Simulation summary

| compound | case | method | remark | O 1s core-electron binding energy (CEBE) from the adsorbate-free substrate's vacuum level on a scale anchored to one measured line [eV] | binding energy offset of the oxygen 1s photoemission peak from the substrate's own peak [eV] | initial-state contribution to the substrate-referenced oxygen 1s binding-energy shift [eV] | O 1s XPS shift due to final-state effects, measured from the substrate's own peak [eV] |
|---|---|---|---|---|---|---|---|
| dried amorphous SiO2, with strained, exposed Si and 1.4 free OH per nm² | O atom (in CHO2; bonded to C; accepting an H bond from O) of reacted HCOOH (split into CHO2 (on Si) and H (on O)), coverage 0.69 per nm² | r2SCAN ΔSCF on r2SCAN+rVV10 geometries | its lab check passed, but had no case like this; one small patch, and a learned potential made the glass; the surface is metastable, as it has a lower form; other products may be lower | 538.79 | 0.62 | 0.35 | 0.27 |